First-principles data

The complex formed by a substitutional Al impurity at the Ga site and a substitutional Hf impurity at the Ga site in monoclinic gallia (charge +1, on the Ga site with 6 O at 1.94 to 2.07 Å, atom: Al with 6 O at 1.86 to 2.04 Å, part of the defect) was studied in r2SCAN, where its QTAIM atomic charge of Al in the ground state equals 2.53 e.